{"formula": "Ag6InBi", "sg": "Pmm2, no. 25", "xc": "DFT-r2SCAN", "bismuth 6s occupation number per atom": 1.9, "occupied Bi 6s band centre relative to EF [eV]": -11.12, "bismuth 6p occupation number per atom": 3.7, "occupied Bi 6p band centre relative to EF [eV]": -3.35}